Calculated properties

Crystal; Symmetry; Case; Functional; Strain-induced change in total energy [meV atom⁻¹]; Mean in-plane stress σ∥ (positive = tensile) [GPa]
scandium aluminate; P21/m; -1.5% isotropic strain within the (100) plane; DFT-LDA; 4.118; -3.893